Pd substituting for Te in free-standing monolayer 2H-MoTe$_{2}$ by r²SCAN+rVV10 (remark: such values missed their lab check) -> E(0/−1) - E$_{VBM}$ 1.11 eV, E$_{CBM}$ - E(0/−1) 0.06 eV, ε(0/-1) − E$_{vac}$ -3.96 eV, E(−1/−2) - E$_{VBM}$ 1.72 eV, E$_{CBM}$ - E(−1/−2) -0.55 eV, ε(-1/-2) − E$_{vac}$ -3.36 eV
bare (110) face of tungsten, reaction [S]* + HfCl4 → Cl* + [S]HfCl3* at a full inhibitor layer of butanethiol (bound by BuSH → C4H9* + S* + ½ H2; 2.7 per nm²), 1.48 nm² slab cell, gas phase at 10 Pa by transition-state theory on optB88-vdW//r²SCAN+rVV10 (remark: not checked against measurements; an unconfirmed saddle; the top may be a constrained point on the way into the layer; with estimated vibrations) -> log10 of the forward rate constant from the adsorbed state (s⁻¹) at 250 °C 8.8
an isolated pair of neutral Ar and Xe atoms, lowest electronic state found, relative to the separate atoms by scalar-relativistic LDA (remark: the same calculation in r2SCAN missed its lab check on noble gases' repulsion below 80 eV) -> pair interaction energy at an interatomic distance of 1.2 Å 92.29 eV, pair interaction energy at an interatomic distance of 1.3 Å 65.02 eV, pair interaction energy at an interatomic distance of 1.4 Å 46.49 eV, pair interaction energy at an interatomic distance of 1.5 Å 34.10 eV, pair interaction energy at an interatomic distance of 1.6 Å 25.47 eV, pair interaction energy at an interatomic distance of 1.8 Å 14.34 eV
cyclo[CH(SiCl$_{3}$)CHCHCHCH]* on Si-terminated CoSi$_{2}$(111) by RPBE//rev-vdW-DF2 (remark: the same calculation in rev-vdW-DF2 missed its lab check) -> chemisorption or physisorption energy (negative if bound) 0.38 eV, E$_{f}$ (vs. HCl(g), SiH$_{4}$(g), CH$_{4}$(g), H$_{2}$(g)) 4.89 eV